Simulation summary

When Pd_6 on bare CoSi2(111) terminated by a Si-Co-Si trilayer (lowest-energy non-flat-lying structure) is calculated with r2SCAN+rVV10, the smallest Pd-Pd separation within the cluster is 2.61 angstrom, the distance to the nearest surface Si atom is 2.30 angstrom, the net Bader charge of the cluster is -2.13 e, the total Hirshfeld spin moment of the cluster is 0.0 μ_B and the metal–support adhesion energy of the whole cluster, with the free cluster held in its adsorbed shape (positive if bound) is 19.06 eV. We ran r2SCAN+rVV10 on the ZrN(100)-supported Pd_6 cluster (bare support) (most stable of the structures adsorbed flat) (remark: the flat form isn't level) and found that its smallest Pd-Pd separation within the cluster is 2.59 angstrom, its distance to the nearest surface N atom is 2.07 angstrom, its net Bader charge of the cluster is -2.62 e, its total Hirshfeld spin moment of the cluster is 0.0 μ_B and its metal–support adhesion energy of the whole cluster, with the free cluster held in its adsorbed shape (positive if bound) is 13.45 eV. We ran r2SCAN+rVV10 on the TaC(100)-supported Pd_4 cluster (bare support) (most stable of the structures adsorbed flat) and found that its smallest Pd-Pd separation within the cluster is 2.77 angstrom, its distance to the nearest surface C atom is 2.00 angstrom, its net Bader charge of the cluster is -1.05 e, its total Hirshfeld spin moment of the cluster is 0.0 μ_B and its metal–support adhesion energy of the whole cluster, with the free cluster held in its adsorbed shape (positive if bound) is 11.07 eV. We ran r2SCAN+rVV10 on a 3-atom Pd cluster on 4H-SiC(0001), with one H on each top Si atom (lowest form found, including any reaction with the surface) (remark: it reacts with the surface, and a lower structure may well be missing) and found that its smallest Pd-Pd separation within the cluster is 2.70 angstrom, its distance to the nearest surface H atom is 1.76 angstrom, its net Bader charge of the cluster is -0.27 e, its total Hirshfeld spin moment of the cluster is 0.0 μ_B and its metal–support adhesion energy of the whole cluster, with the free cluster held in its adsorbed shape (positive if bound) is 6.29 eV.